compound	symmetry	case	functional	remark	surface energy [J/m2]
cubic PdAl2 intermetallic	Fm-3m	(1 1 1) surface plane, 13.7 Å film	AM05	doubtful: it includes the strain energy of another functional's geometry	1.3